Calculated properties

InGa2Al3As6 in Pmm2, neutral In-on-As antisite (next to 4 Al), 24-atom cell, from the pure elements by HSE06 (remark: doubtful: it includes the strain energy of another functional's geometry) -> E$_{form}$ 3.88 eV
NiRh$_4$Si$_2$ in R-3m, Vac$_{\mathrm{Rh}}$ (q = 0) (5-fold site), 28-atom supercell, referenced to the pure elements by r²SCAN -> E$_{form}$ 0.48 eV